Within DFT (r2SCAN), a neutral Zn vacancy (site 1 of 2) in MgCdZnO3 (P2/m) (24-atom cell) is found to have a mean outward relaxation of the nearest neighbours around the defect of 0.154 angstrom and a largest host-atom relaxation distance of 0.181 angstrom.

Within DFT (PBEsol), tetragonal Y8Ti (I4/mmm) (remark: without LO-TO splitting) is found to have a highest-frequency Γ mode without LO–TO splitting of 143 cm^-1.

Within hybrid DFT (HSE06), orthorhombic Sr2La2O5 (Cmce) is found to have a unit-cell parameter a of 12.24 angstrom, a b of 6.813 angstrom, a lattice parameter c of 6.849 angstrom, a mass density of 6.199 g/cm³, a mean nearest-neighbour distance of 2.394 angstrom and a smallest interatomic separation of 2.336 angstrom.

Within EAM (force field), tetragonal Zr2Al3 (P4/m) is found to have an average volume per atom of 20 Å³/atom.

A P atom occupying an O lattice site (P(O)) (site 2 of 4) in monoclinic UI2O8 (P2_1/c) (1-in-32 replacement) was studied in DFT (r2SCAN), where its computed widest band gap in the vicinity of the Fermi level equals 0.884 eV and its computed HOMO-LUMO gap equals 0.699 eV.

A neutral Ir-on-Zn antisite defect (Ir(Zn)) (next to 4 Au, 2 Ir and 6 Zn) in monoclinic IrAu2Zn5 (C2/m) (pure-element reservoirs, 32-atom supercell) was studied in MACE-MPA-0 (machine-learned potential), where its energy of formation equals 0.7 eV.

Within GAM, a (100) slab of tetragonal InAsO4 (I4_1/amd) (10.3 Å slab) (remark: doubtful: it includes the strain energy of another functional's geometry) is found to have a surface energy of 0.4 J/m^2.

Within DFT (PBEsol), a neutral Se interstitial in Zn6SSe2Te3 (Pm) (24-atom cell) is found to have a largest host-atom relaxation distance of 1.126 angstrom.

A neutral Rb vacancy in Rb2SiH5F (I4mm) (36-atom cell, from the pure elements) was studied in DFT (r2SCAN), where its energy of formation equals 3.9 eV.

Within hybrid DFT (HSE06), the (001) surface of Ti2BN (Cmcm) (9.0 Å film) (remark: doubtful: it includes the strain energy of another functional's geometry) is found to have a surface energy of 3.0 J/m^2.

Within hybrid DFT (HSE06), a (110) film of RuCo2Al (about 8 Å thick) is found to have a computed E_gap of 0.0 eV.

Within HLE17, the (010) surface of K2BC3N3 (Fdd2) (13.3 Å film) is found to have a computed direct gap E_g,dir of 2.672 eV.